First-principles data

Q: What does r2SCAN give for a substitutional In impurity at the Ga site (InGa) in monoclinic Fe5Ga [C2/m] (1 in 4)?
A: The energy of substitution is 1.15 eV.

Q: What does r2SCAN+D4 give for a substitutional Se impurity at the I site (SeI) (site 3 of 6) in trigonal magnesium diiodide [P3m1] (1 in 24)?
A: The energy of substitution is 1.88 eV.

Task: estimate the HSE06 result for Ag substituting for Rh in HfZrMoRh [F-43m] (1 in 8).
Answer: energy of substitution 2.16 eV

Q: What does optB88-vdW give for a substitutional Pt impurity at the Co site (PtCo) in hexagonal SrCo2Al9 [P6/mmm] (1 in 4) (remark: doubtful: it includes the strain energy of another functional's geometry)?
A: The energy of substitution is -0.50 eV.

Q: What does PET-OMat-S (machine-learned potential) give for Cr substituting for W in TaWMo3N5 [P3m1] (1 in 4)?
A: The energy of substitution is -0.78 eV.

Q: What does PBEsol give for S substituting for O (site 1 of 4) in La3GaO6 [Cmc21] (1 in 24)?
A: The energy of substitution is 2.80 eV.

Q: What does HSE06 give for a substitutional O impurity at the N site (ON) (site 2 of 3) in hexagonal Nb6CN5 [P-6m2] (1 in 20)?
A: The energy of substitution is -1.49 eV.

Task: estimate the r2SCAN result for a substitutional Pb impurity at the Sn site (PbSn) in orthorhombic ZnSnPSb [I212121] (1 in 8).
Answer: energy of substitution 0.51 eV

Task: estimate the PBEsol result for a substitutional N impurity at the O site (NO) in infinite-layer barium cuprate (1 in 16).
Answer: energy of substitution 4.29 eV

Task: estimate the PBEsol result for a substitutional Sc impurity at the Co site (ScCo) in tetragonal cobalt distannide [I4/mcm] (1 in 8).
Answer: energy of substitution -0.27 eV

Q: What does MACE-MPA-0 (machine-learned potential) give for Si substituting for Au in beta-Ti3Au [Pm-3n] (1 in 8)?
A: The energy of substitution is -0.66 eV.

Q: What does PET-OMAD-S (machine-learned potential) give for a substitutional Zn impurity at the Ga site (ZnGa) (site 1 of 3) in rhombohedral Ga3AlP2Sb2 [R3m] (1 in 12)?
A: The energy of substitution is 0.22 eV.